According to HSE06, substitutional Y on the Si site (Y_Si) in beta-Si3N4 has an acceptor level (0/1-) above E_v of 0.65 eV and an acceptor level (0/1-) below E_c of 5.12 eV.

At the r²SCAN level, La2Sc2Ge2N (I4/mmm) shows an enthalpy of formation of -1.33 eV/atom.